DFT results

Task: estimate the HSE06 result for Br4Cl2KLiTe (C2).
Answer: ΔEf -1.11 eV per atom

Task: estimate the PBEsol result for In8Al2P8BiSb (Pm) (-1% biaxial strain in the (010) plane).
Answer: calculated energy band gap 0.00 eV